Computed values

With LDA, we obtain for a neutral vacant Hf site in a sheet of hafnium diselenide (36-site supercell) (remark: doubtful: the moment doesn't fit the electron count, so bands are partly filled on this k-mesh) a total spin moment m_s of the cell of 1.5 μ_B and a maximum spin magnetic moment on a single atom of 0.225 μ_B.

With GGA-PBE, we obtain for a neutral Ag antisite on the Sc site in scandium silver oxide ScAgO2 [P63/mmc] (32-site supercell) (remark: doubtful: the moment doesn't fit the electron count, so bands are partly filled on this k-mesh) a total spin moment m_s of the cell of 1.625 μ_B and a maximum spin magnetic moment on a single atom of 0.512 μ_B.